{"formula": "gaseous SiMe(NHMe)", "case": "name: methyl(methylamido)silicon", "xc": "binary-encounter-Bethe (BEB) theory on G0W0 levels//ωB97X-D3(BJ)", "remark": "not checked against measurements", "total electron ionization cross section at 70 eV [Å²]": 12.7, "total electron ionization cross section at 100 eV [Å²]": 12.1, "total electron ionization cross section at 200 eV [Å²]": 9.30, "total electron ionization cross section at 500 eV [Å²]": 5.33, "total electron ionization cross section at 1000 eV [Å²]": 3.19}
{"formula": "gaseous SiH(SiH3)2", "case": "name: hydridobis(silyl)silicon", "xc": "binary-encounter-Bethe (BEB) theory on G0W0 levels//ωB97X-D3(BJ)", "remark": "not checked against measurements", "total electron ionization cross section at 70 eV [Å²]": 13.7, "total electron ionization cross section at 100 eV [Å²]": 12.5, "total electron ionization cross section at 200 eV [Å²]": 9.01, "total electron ionization cross section at 500 eV [Å²]": 4.91, "total electron ionization cross section at 1000 eV [Å²]": 2.88}
{"formula": "gaseous Pt(CO)3(py)", "case": "name: tricarbonyl(pyridine)platinum", "xc": "binary-encounter-Bethe (BEB) theory on Hartree-Fock orbitals with an ωB97M-V threshold", "remark": "not checked against measurements", "total electron ionization cross section at 70 eV [Å²]": 25.1, "total electron ionization cross section at 100 eV [Å²]": 25.1, "total electron ionization cross section at 200 eV [Å²]": 20.8, "total electron ionization cross section at 500 eV [Å²]": 12.7, "total electron ionization cross section at 1000 eV [Å²]": 7.81}
{"formula": "gaseous Se(SH)2", "case": "name: bis(sulfanyl)selenium", "xc": "binary-encounter-Bethe (BEB) theory on G0W0 levels//ωB97X-D3(BJ)", "remark": "not checked against measurements", "total electron ionization cross section at 70 eV [Å²]": 13.0, "total electron ionization cross section at 100 eV [Å²]": 12.0, "total electron ionization cross section at 200 eV [Å²]": 8.84, "total electron ionization cross section at 500 eV [Å²]": 4.89, "total electron ionization cross section at 1000 eV [Å²]": 2.89}
{"formula": "gaseous W(PF3)4", "case": "name: tetrakis(trifluorophosphine)tungsten", "xc": "binary-encounter-Bethe (BEB) theory on G0W0 levels//ωB97X-D3(BJ)", "remark": "not checked against measurements", "total electron ionization cross section at 70 eV [Å²]": 28.5, "total electron ionization cross section at 100 eV [Å²]": 29.7, "total electron ionization cross section at 200 eV [Å²]": 26.3, "total electron ionization cross section at 500 eV [Å²]": 16.9, "total electron ionization cross section at 1000 eV [Å²]": 10.7}
{"formula": "gaseous OsF2", "case": "name: osmium difluoride", "xc": "binary-encounter-Bethe (BEB) theory on G0W0 levels//ωB97X-D3(BJ)", "remark": "not checked against measurements", "total electron ionization cross section at 70 eV [Å²]": 8.06, "total electron ionization cross section at 100 eV [Å²]": 8.22, "total electron ionization cross section at 200 eV [Å²]": 7.10, "total electron ionization cross section at 500 eV [Å²]": 4.50, "total electron ionization cross section at 1000 eV [Å²]": 2.82}
{"formula": "gaseous SH(OiPr)", "case": "name: hydrido(isopropoxo)sulfur", "xc": "binary-encounter-Bethe (BEB) theory on G0W0 levels//ωB97X-D3(BJ)", "remark": "not checked against measurements", "total electron ionization cross section at 70 eV [Å²]": 14.3, "total electron ionization cross section at 100 eV [Å²]": 14.0, "total electron ionization cross section at 200 eV [Å²]": 11.1, "total electron ionization cross section at 500 eV [Å²]": 6.48, "total electron ionization cross section at 1000 eV [Å²]": 3.92}
{"formula": "gaseous NbMe5", "case": "name: pentamethylniobium", "xc": "binary-encounter-Bethe (BEB) theory on G0W0 levels//ωB97X-D3(BJ)", "remark": "not checked against measurements", "total electron ionization cross section at 70 eV [Å²]": 23.3, "total electron ionization cross section at 100 eV [Å²]": 22.3, "total electron ionization cross section at 200 eV [Å²]": 17.2, "total electron ionization cross section at 500 eV [Å²]": 9.93, "total electron ionization cross section at 1000 eV [Å²]": 5.97}
{"formula": "gaseous V(SiH3)Cl3", "case": "name: trichloro(silyl)vanadium", "xc": "binary-encounter-Bethe (BEB) theory on G0W0 levels//ωB97X-D3(BJ)", "remark": "not checked against measurements", "total electron ionization cross section at 70 eV [Å²]": 18.2, "total electron ionization cross section at 100 eV [Å²]": 17.5, "total electron ionization cross section at 200 eV [Å²]": 13.6, "total electron ionization cross section at 500 eV [Å²]": 7.87, "total electron ionization cross section at 1000 eV [Å²]": 4.74}
{"formula": "gaseous GaCl2(AsH3)", "case": "name: (arsine)dichlorogallium", "xc": "binary-encounter-Bethe (BEB) theory on G0W0 levels//ωB97X-D3(BJ)", "remark": "not checked against measurements", "total electron ionization cross section at 70 eV [Å²]": 15.5, "total electron ionization cross section at 100 eV [Å²]": 14.6, "total electron ionization cross section at 200 eV [Å²]": 11.3, "total electron ionization cross section at 500 eV [Å²]": 6.67, "total electron ionization cross section at 1000 eV [Å²]": 4.09}
{"formula": "gaseous SeH(SMe)", "case": "name: hydrido(methanethiolato)selenium", "xc": "binary-encounter-Bethe (BEB) theory on G0W0 levels//ωB97X-D3(BJ)", "remark": "not checked against measurements", "total electron ionization cross section at 70 eV [Å²]": 12.1, "total electron ionization cross section at 100 eV [Å²]": 11.2, "total electron ionization cross section at 200 eV [Å²]": 8.40, "total electron ionization cross section at 500 eV [Å²]": 4.69, "total electron ionization cross section at 1000 eV [Å²]": 2.79}
{"formula": "gaseous SiMe3(tBu)", "case": "name: (tert-butyl)trimethylsilane", "xc": "binary-encounter-Bethe (BEB) theory on G0W0 levels//ωB97X-D3(BJ)", "remark": "not checked against measurements", "total electron ionization cross section at 70 eV [Å²]": 25.3, "total electron ionization cross section at 100 eV [Å²]": 24.2, "total electron ionization cross section at 200 eV [Å²]": 18.8, "total electron ionization cross section at 500 eV [Å²]": 10.8, "total electron ionization cross section at 1000 eV [Å²]": 6.49}
{"formula": "gaseous MnEt(CO)4", "case": "name: tetracarbonyl(ethyl)manganese", "xc": "binary-encounter-Bethe (BEB) theory on G0W0 levels//ωB97X-D3(BJ)", "remark": "not checked against measurements", "total electron ionization cross section at 70 eV [Å²]": 21.7, "total electron ionization cross section at 100 eV [Å²]": 22.1, "total electron ionization cross section at 200 eV [Å²]": 18.8, "total electron ionization cross section at 500 eV [Å²]": 11.7, "total electron ionization cross section at 1000 eV [Å²]": 7.29}
{"formula": "gaseous MgH(NH2)", "case": "name: amidohydridomagnesium", "xc": "binary-encounter-Bethe (BEB) theory on G0W0 levels//ωB97X-D3(BJ)", "remark": "not checked against measurements", "total electron ionization cross section at 70 eV [Å²]": 6.51, "total electron ionization cross section at 100 eV [Å²]": 6.08, "total electron ionization cross section at 200 eV [Å²]": 4.57, "total electron ionization cross section at 500 eV [Å²]": 2.58, "total electron ionization cross section at 1000 eV [Å²]": 1.54}
{"formula": "gaseous TiClBr2", "case": "name: dibromochlorotitanium", "xc": "binary-encounter-Bethe (BEB) theory on G0W0 levels//ωB97X-D3(BJ)", "remark": "not checked against measurements", "total electron ionization cross section at 70 eV [Å²]": 15.1, "total electron ionization cross section at 100 eV [Å²]": 14.4, "total electron ionization cross section at 200 eV [Å²]": 11.0, "total electron ionization cross section at 500 eV [Å²]": 6.30, "total electron ionization cross section at 1000 eV [Å²]": 3.78}
{"formula": "gaseous ZnMe(OSiMe3)", "case": "name: methyl(trimethylsiloxo)zinc", "xc": "binary-encounter-Bethe (BEB) theory on G0W0 levels//ωB97X-D3(BJ)", "remark": "not checked against measurements", "total electron ionization cross section at 70 eV [Å²]": 20.5, "total electron ionization cross section at 100 eV [Å²]": 20.2, "total electron ionization cross section at 200 eV [Å²]": 16.5, "total electron ionization cross section at 500 eV [Å²]": 10.1, "total electron ionization cross section at 1000 eV [Å²]": 6.24}
{"formula": "gaseous GaH2(NEtMe)", "case": "name: (ethylmethylamido)dihydridogallium", "xc": "binary-encounter-Bethe (BEB) theory on G0W0 levels//ωB97X-D3(BJ)", "remark": "not checked against measurements", "total electron ionization cross section at 70 eV [Å²]": 15.4, "total electron ionization cross section at 100 eV [Å²]": 15.0, "total electron ionization cross section at 200 eV [Å²]": 12.0, "total electron ionization cross section at 500 eV [Å²]": 7.27, "total electron ionization cross section at 1000 eV [Å²]": 4.50}
{"formula": "gaseous RhI3", "case": "name: rhodium triiodide", "xc": "binary-encounter-Bethe (BEB) theory on G0W0 levels//ωB97X-D3(BJ)", "remark": "not checked against measurements; a ground state's spin is unsure", "total electron ionization cross section at 70 eV [Å²]": 22.5, "total electron ionization cross section at 100 eV [Å²]": 21.0, "total electron ionization cross section at 200 eV [Å²]": 15.8, "total electron ionization cross section at 500 eV [Å²]": 8.90, "total electron ionization cross section at 1000 eV [Å²]": 5.31}
{"formula": "gaseous MoCl5(py)", "case": "name: pentachloro(pyridine)molybdenum", "xc": "binary-encounter-Bethe (BEB) theory on G0W0 levels//ωB97X-D3(BJ)", "remark": "not checked against measurements", "total electron ionization cross section at 70 eV [Å²]": 36.1, "total electron ionization cross section at 100 eV [Å²]": 34.7, "total electron ionization cross section at 200 eV [Å²]": 27.1, "total electron ionization cross section at 500 eV [Å²]": 15.6, "total electron ionization cross section at 1000 eV [Å²]": 9.42}
{"formula": "gaseous CrO2(NMe2)2", "case": "name: bis(dimethylamido)dioxochromium", "xc": "binary-encounter-Bethe (BEB) theory on G0W0 levels//ωB97X-D3(BJ)", "remark": "not checked against measurements", "total electron ionization cross section at 70 eV [Å²]": 23.4, "total electron ionization cross section at 100 eV [Å²]": 23.3, "total electron ionization cross section at 200 eV [Å²]": 19.2, "total electron ionization cross section at 500 eV [Å²]": 11.6, "total electron ionization cross section at 1000 eV [Å²]": 7.14}
{"formula": "gaseous GeCl2(OMe)", "case": "name: dichloro(methoxo)germanium", "xc": "binary-encounter-Bethe (BEB) theory on G0W0 levels//ωB97X-D3(BJ)", "remark": "not checked against measurements", "total electron ionization cross section at 70 eV [Å²]": 14.6, "total electron ionization cross section at 100 eV [Å²]": 14.1, "total electron ionization cross section at 200 eV [Å²]": 11.1, "total electron ionization cross section at 500 eV [Å²]": 6.41, "total electron ionization cross section at 1000 eV [Å²]": 3.86}
{"formula": "gaseous GeMe3(OPh)", "case": "name: trimethyl(phenoxy)germane", "xc": "binary-encounter-Bethe (BEB) theory on G0W0 levels//ωB97X-D3(BJ)", "remark": "not checked against measurements", "total electron ionization cross section at 70 eV [Å²]": 28.9, "total electron ionization cross section at 100 eV [Å²]": 28.0, "total electron ionization cross section at 200 eV [Å²]": 22.0, "total electron ionization cross section at 500 eV [Å²]": 12.8, "total electron ionization cross section at 1000 eV [Å²]": 7.73}
{"formula": "gaseous RuMeCl", "case": "name: chloro(methyl)ruthenium", "xc": "binary-encounter-Bethe (BEB) theory on G0W0 levels//ωB97X-D3(BJ)", "remark": "not checked against measurements; a ground state's spin is unsure", "total electron ionization cross section at 70 eV [Å²]": 12.9, "total electron ionization cross section at 100 eV [Å²]": 12.4, "total electron ionization cross section at 200 eV [Å²]": 9.82, "total electron ionization cross section at 500 eV [Å²]": 5.76, "total electron ionization cross section at 1000 eV [Å²]": 3.49}
{"formula": "gaseous ScH2(OH)", "case": "name: dihydrido(hydroxo)scandium", "xc": "binary-encounter-Bethe (BEB) theory on G0W0 levels//ωB97X-D3(BJ)", "remark": "not checked against measurements", "total electron ionization cross section at 70 eV [Å²]": 7.14, "total electron ionization cross section at 100 eV [Å²]": 6.92, "total electron ionization cross section at 200 eV [Å²]": 5.52, "total electron ionization cross section at 500 eV [Å²]": 3.28, "total electron ionization cross section at 1000 eV [Å²]": 2.00}